First-principles data

GaRh12Sb11Se12 (P3), (10-11) surface by r2SCAN (remark: on the GaSb2Se3 side of (10−11), with the saddle 0.73 eV below the gas) => activation barrier E_a for dissociative adsorption of H2(g) calculated with the r2SCAN functional 0 eV
cubic Ga4BiAs3 (P-43m), (110) slab by r2SCAN (remark: on the GaAs side of (110), next to As and Ga) => activation barrier E_a for dissociative adsorption of H2(g) calculated with the r2SCAN functional 0.77 eV, r²SCAN co-adsorption energy of adjacent H2 fragments -0.22 eV, r2SCAN transition-state energy for H2 dissociation 0.77 eV
Rh4PdCu4Zn7Ge2 (P4/mmm), (109) surface by r2SCAN (remark: on (109), nearest to Rh) => activation barrier E_a for dissociative adsorption of H2(g) calculated with the r2SCAN functional 0.08 eV
hexagonal CsW3Te3 (P6_3/m), (10-10) slab by r2SCAN (remark: on (10−10), next to Cs, Te and W) => activation barrier E_a for dissociative adsorption of H2(g) calculated with the r2SCAN functional 2.08 eV, activation barrier E_a for H2(ads) dissociation calculated with the r2SCAN functional 2.14 eV, r2SCAN transition-state energy for H2 dissociation 2.08 eV, r²SCAN co-adsorption energy of adjacent H2 fragments 1.94 eV
triclinic Y6Mg3O2N2Se6F2 (P-1), (-212) slab by r2SCAN (remark: on (−212), next to N and Y) => activation barrier E_a for dissociative adsorption of H2(g) calculated with the r2SCAN functional 0.23 eV, activation barrier E_a for H2(ads) dissociation calculated with the r2SCAN functional 0.38 eV, r2SCAN transition-state energy for H2 dissociation 0.23 eV, r²SCAN co-adsorption energy of adjacent H2 fragments -0.16 eV
NiCu2Zn2 (I4/mmm), (105) surface by r2SCAN (remark: on (105), nearest to Ni) => activation barrier E_a for dissociative adsorption of H2(g) calculated with the r2SCAN functional 0.07 eV
Ru8PdZn7Sb8 (Fm-3m), (111) surface by the study of a molecule's splitting in DFT (r2SCAN, on a path from the gas that only a learned potential relaxed) (remark: on the Pd side of (111)) => activation barrier E_a for dissociative adsorption of H2(g) calculated with the r2SCAN functional 0 eV
orthorhombic Th2Ge2SiTe (Amm2), (010) slab by r2SCAN (remark: on the first side of (010), next to Te and Th) => activation barrier E_a for dissociative adsorption of H2(g) calculated with the r2SCAN functional 1.94 eV, r2SCAN transition-state energy for H2 dissociation 1.94 eV